Computed values

Task: estimate the r2SCAN+rVV10//rev-vdW-DF2 result for NH3* + Br* → NH2* + HBr* on Mo(321) (6.3 Br/nm² precoverage) (1.11 nm² cell) (remark: the same calculation in rev-vdW-DF2 missed its lab check on clean surfaces' barriers).
Answer: reverse activation barrier from the separately adsorbed products 0.42 eV

Q: What does ωB97M-V//ωB97X-D3(BJ) give for gaseous Mo(SiH2I)I3?
A: The ground-state spin multiplicity is 3.

Task: estimate the HSE result for a gallium–tantalum defect pair (GaHf–TaHf) in HfZrO4 (hafnium zirconium oxide) (Pc, #7) (an ordered alloy, in its lowest form at each charge) (remark: not checked against measurements).
Answer: formation energy change ΔE_form of the defect in charge state 0 for a -1.5% hydrostatic change in cell volume -94 meV, formation energy change ΔE_form of the defect in charge state 0 for a +1.5% hydrostatic change in cell volume 75 meV, change in defect formation energy at -2% biaxial strain in the (001) plane for charge state 0 -199 meV, change in defect formation energy at +2% biaxial strain in the (001) plane for charge state 0 10 meV, strain-induced shift in formation energy for charge state q = 0, uniaxial stress along [100], ε = -1% 11 meV and strain-induced shift in formation energy for charge state q = 0, uniaxial stress along [100], ε = +1% -28 meV

Q: What does GGA-PBEsol give for randomly placed Co atoms on Si sites in Co2Si (Pnma) (6.2 per 100 lattice sites, or 19% of the Si sites, begun with parallel moments)?
A: The root mean square deviation (RMSD) of atomic positions from the lattice sites is 0.05 angstrom and the largest principal strain against the perfect crystal at equal volume, in any cell, uncertain by up to 2 points is 0.5 %.